First-principles data

r²SCAN run on C-type Y₂O₃, (Al_Y + Zr_Y) complex, +1 charge state, at the Y site coordinated by 6 O (2.28 Å) and the one coordinated by 6 O (2.25–2.33 Å) (remark: such values missed their lab check) finished: initial-state O 1s binding-energy shift from the perfect crystal (one atom 3.6 Å from the defect's centre) = 0.44 eV, initial-state O 1s binding-energy shift from the perfect crystal (mean over 2 atoms 4.0 Å from the defect's centre) = 0.31 eV
r2SCAN on HSE06 geometries run on tetragonal GeO₂, (As_Ge + V_Ge) complex, charge -2, spin 1/2, about C1 symmetry, nucleus: O with 2 Ge at 1.77 Å, 2.78 Å from the atom with the most spin (remark: the sign means little, as η is near 1) finished: quadrupole coupling eQVzz/h of ¹⁷O = -6.65 MHz
ωB97M-V/SMD//B3LYP-D4 with no outer waters run on neutral complex [WF(OH)₃(H₂O)₂] in water, distorted octahedral, spin multiplicity 3 finished: intrinsic atomic orbital charge on W = 1.77 e, intrinsic atomic orbital charge on the F ligand = -0.65 e, mean intrinsic atomic orbital charge per hydroxide ligand = -0.49 e, mean intrinsic atomic orbital charge per water ligand = 0.17 e, intrinsic atomic orbital charge on the most positive H = 0.443 e, spin population on W = 1.85
HSE06 (relaxed in HSE06) run on oxygen interstitial (O_i) in amorphous In-Zn oxide with In:Zn = 1:1, site whose q = 0 relaxed structure is a peroxide, cation distances 1.96 Å (Zn) and 2.09 Å (Zn) for one O, 2.06 Å (Zn) and 2.13 Å (In) for the other (remark: a learned potential made the glass; not checked against measurements, and a related check on crystals missed; one site in one model) finished: effective correlation energy U = -0.79 eV
G0W0@ωB97X-D3(BJ)//ωB97X-D3(BJ) run on gaseous B(iPr)3, name: triisopropylborane finished: binding energy of occupied level 1 (counted from the highest, with levels of like energy grouped) = 9.9 eV, binding energy of occupied level 2 (counted from the highest, with levels of like energy grouped) = 11.9 eV, binding energy of occupied level 3 (counted from the highest, with levels of like energy grouped) = 12.0 eV, binding energy of occupied level 4 (counted from the highest, with levels of like energy grouped) = 12.3 eV, binding energy of occupied level 5 (counted from the highest, with levels of like energy grouped) = 12.6 eV, binding energy of occupied level 6 (counted from the highest, with levels of like energy grouped) = 13.5 eV
HSE run on monoclinic HfO₂, (Ca_Hf + W_Hf) complex, charge -1, spin 1/2, about C1 symmetry, nucleus: O with 1 W at 1.90 Å, 1 Hf at 2.07 Å and 1 Ca at 2.38 Å, 1.9 Å from the atom with the most spin finished: principal ¹⁷O hyperfine value (smallest in size) = 8.68 MHz, principal ¹⁷O hyperfine value (middle in size) = 11.7 MHz, principal ¹⁷O hyperfine value (largest in size) = -18.6 MHz, core-polarization part of the isotropic ¹⁷O hyperfine coupling = 5.10 MHz
HSE run on N vacancy complexed with H near the interface of coherently strained Al₀.₂₅Ga₀.₇₅N on GaN(0001), 1.6 Å into the Al0.25Ga0.75N from interface 2, the N face, (000-1), of GaN against Al0.25Ga0.75N (remark: one site in one model; this method missed its lab check) finished: isotropic Ga-69 hyperfine coupling of the atom with the most spin (charge state +1) = 803.1 MHz
HSE run on In vacancy near the interface of Al₂O₃ on In-terminated InP(001), 1.2 Å from interface 1 toward the InP bulk, top cation-terminated (001) InP/Al₂O₃ boundary, bonds to 2 O + 2 P (remark: one site in one model; includes a wider rearrangement of the stack; not converged with the cell's size; this method missed its lab check; includes rebonding) finished: mass-weighted displacement ΔQ between the charge states (+1/-1) = 19.3 amu^½ Å
HSE run on rutile SnO₂ [P4₂/mnm], V_O, μ_tot(q = +1) = 1 μB, μ_tot(q = 0) = 0 μB (remark: such energies were too low in their lab check) finished: vertical photoionization energy (electron release from charge 0) = 1.33 eV, vertical emission energy if radiative (hole capture at charge 0) = 1.54 eV
r2SCAN+rVV10 run on β-Si₃N₄(0001) functionalized with 6.0 NH₂ and 6.0 NH per square nanometer, reaction N-GaMe2* + NH3 + NH3 → N-GaMe(NH2)* + CH4 + NH3 (co-reactant's ligand exchange; following N-H* + GaMe3 → N-GaMe2* + CH4; the grafted Ga is bonded to one N and one NH2 of the surface), cell area 1.50 nm² (remark: other bonds change too) finished: length of the new Ga-N bond in the product = 1.82 Å
HSE run on galena (PbS) [Fm-3m], As on Pb's site finished: distance from the As atom to its nearest neighbour, S (charge +1) = 2.29 Å, displacement of the As atom from the lattice site (charge +1) = 0.47 Å
r²SCAN run on ZnSe, N_Se, charge -1, atom: Se with 4 Zn at 2.44 to 2.55 Å, 3.9 Å from the defect finished: Bader charge of Se (ground state) = -0.82 e, change in the Bader charge of Se (from the perfect crystal) = -0.01 e
r²SCAN run on gallium zinc oxide (amorphous, 2 Ga per 1 Zn), Ga atom (neighbours O at 1.78, 1.87, 1.87 and 1.94 Å; nearest metal Zn at 2.83 Å; 1.91 Å from the defect) at an O vacancy (charge +2; the missing O was bonded to 3 Ga; nearest metals Ga at 1.7 Å, Ga at 1.9 Å, Ga at 2.5 Å, Ga at 3.3 Å and Zn at 3.3 Å) (remark: not checked against measurements; a learned potential made the glass; includes a lasting rearrangement of the glass; without the cell's charged background, about 0.2 eV higher per unit of positive charge; with the core hole its sign may differ) finished: initial-state Ga 1s binding-energy shift (relative to its element's mean in the defect-free film) = 0.32 eV, initial-state Ga 1s binding-energy shift (relative to the same atom without the defect) = 0.71 eV
r2SCAN on HSE06 geometries run on wurtzite GaN [P63mc], Sc on Ga's site next to a vacancy of Ga, charge -1, spin 1, about Cs symmetry, nucleus: N with 3 Ga at 1.92 to 1.93 Å, with the most spin, mean of 2 alike finished: quadrupole coupling eQVzz/h of ¹⁴N = 3.65 MHz, net spin on the atom (in its Voronoi cell) = 0.792 electrons
RPBE on rescaled rev-vdW-DF2 geometries run on substitutional Pd at a site 2.1 Å below the Cu(111) surface (remark: the same calculation in rev-vdW-DF2 missed its lab check on pure metals) finished: substitution energy (Pd taken from solid Pd, Cu returned to solid Cu) = -0.38 eV, segregation energy (from the like site 4.1 Å deep, negative if this site is favored) = 0.07 eV
r²SCAN run on trigonal W₂C [P-31m], calcium impurity atoms dissolved, chemical potentials bounded by the elemental phases or spontaneous vacancy formation, competing compounds not considered (remark: this method missed its lab check) finished: equilibrium activation energy of diffusion by W vacancies, from its most stable site (W-rich) = 4.37 eV, equilibrium activation energy of diffusion by W vacancies, from its most stable site (C-rich) = 4.33 eV
rev-vdW-DF2//r2SCAN+rVV10 run on Hf(NMe2)4 adsorbed on bare tetragonal SrTiO3(001), TiO2-ended, coverage 0.83 per nm², reacted: split into HfC6H18N3 (on O and Ti) and C2H6N (on Ti), 1 Hf-N bond opened (remark: not checked against measurements; the real surface's reconstruction is left out; other products may be lower) finished: reactive adsorption energy from the gas (negative if exothermic) = -4.73 eV
LAK on r2SCAN geometries run on gallium zinc oxide (amorphous, 5 Ga per 1 Zn), Ga atom (bonded to 5 O; 3.61 Å from the defect) at interstitial H (charge +1; as a hydroxyl; nearest metals Ga at 2.4 Å, Ga at 2.4 Å, Ga at 2.8 Å, Ga at 3.0 Å and Ga at 3.1 Å) (remark: such values missed their lab check; a learned potential made the glass) finished: quadrupole coupling C_Q of ⁷¹Ga = 21.2 MHz
LAK on r2SCAN geometries run on Zr-doped α-Ga₂O₃ (R-3c) with 3.12% of the Ga sites substituted (1.3×10²¹ cm⁻³), periodically repeated neutral dopants, lattice constants fixed at the undoped r2SCAN values, no SOC (remark: not checked against measurements) finished: Fermi level above the conduction band edge = 1.205 eV
r2SCAN+rVV10 run on bare Al(111) slab, C atom (in C8H13Pt; bonded to 3 C and Pt) of the adsorbed product of the step Pt(MeCp)Me3 → Pt(MeCp)Me2* + Me*, adsorption density 0.91 nm⁻² (remark: the product may have lower forms) finished: shortest bond length C-C = 1.42 Å, longest bond length C-C = 1.49 Å, bond length C-Pt = 2.38 Å, height above the adsorbate-free surface's top heavy atom = 4.5 Å
optB88-vdW//rev-vdW-DF2 run on reaction Ir(CH2CHCHCH2)(Cp)* → Ir(cyclo[CCHCHCHCH])(CH2CHCHCH2)* + H* on Ir(111) precovered with 1.9 (Cp) per nm², supercell area of 1.61 nm² (remark: the same calculation in rev-vdW-DF2 missed its lab check on clean surfaces' barriers; the layer has a lower arrangement that the search missed; it binds differently on the clean surface) finished: energy of the transition state less that on the clean surface, both relative to the gas = -0.13 eV
HSE06 on r2SCAN geometries run on a-InGaZnO (In:Ga:Zn = 2:3:1), Ga atom (bonded to 5 O at 1.86 to 1.95 Å), pristine, quenched model 8 (remark: such values missed their lab check; a learned potential made the glass) finished: quadrupole coupling C_Q of ⁷¹Ga = 17.5 MHz
rev-vdW-DF2//r2SCAN+rVV10 run on anatase TiO₂(101) after fluorination to 10.3 F nm⁻², reaction TiH* + F* + SiH4(g) → TiH2* + SiH3F(g) at a top Ti atom (originally bonded to 4 O and 2 F), 1.16 nm² supercell (remark: not checked against measurements; a state may be metastable) finished: reaction energy of the ligand's uptake = 0.54 eV
RPBE//rev-vdW-DF2 run on reaction SiH3CH3* → CH3* + SiH3* on Si-terminated CoSi2(111) precovered with 5.4 CH3 per nm², supercell area of 1.12 nm² (remark: the surface itself rearranges; the layer rearranges into a lower form than its reference) finished: reverse activation barrier from the separately adsorbed products = 2.69 eV